r2SCAN meta-GGA gives La$_{2}$MnO$_{2}$Se$_{2}$ (Cmc2$_{1}$) a heat of formation of -2.7 eV atom⁻¹.
r2SCAN meta-GGA predicts that Mg$_{7}$Pt$_{2}$Au$_{2}$ (I4/mmm) has a density of 8.20 g/cm^3, a decomposition energy (negative if stable) of 64 meV per atom, a cohesive energy of 3.34 eV atom⁻¹ and a DOS at the Fermi level of 0.28 per eV per atom.
r2SCAN, from the Fermi surface gives Pd$_{3}$Au$_{2}$H (Imm2) an average unscreened plasma frequency of 5.65 eV.
r2SCAN with independent particles and HSE06's gap, at 589 nm gives cristobalite-type boron phosphate (gap: HSE06, wavelength: 589, thickness: 500) an index of refraction at λ = 589 nm (if hν is below the direct bandgap) of 1.594 and a Δn at 589 nm (for hν < direct E$_{g}$) of 0.013.
r2SCAN meta-GGA predicts that the (100) face of rhodium diantimonide (RhSb$_{2}$) (P2$_{1}$/c) has a γ$_{surf}$ of 0.9 J/m^2.
r2SCAN meta-GGA gives the Y$_{5}$SnTe$_{4}$ (310) surface (I4/m) a γ$_{surf}$ of 0.5 J/m^2.
r2SCAN meta-GGA predicts that GdCu$_{4}$In (F-43m) has a density of 9.34 g/cm^3, a decomposition energy (negative if stable) of -18 meV per atom, a cohesive energy of 3.94 eV atom⁻¹ and a DOS at the Fermi level of 0.02 per eV per atom.
r2SCAN meta-GGA predicts that Pt$_{4}$Ag$_{7}$ (Cm) has an average volume per atom of 16 Å3/atom.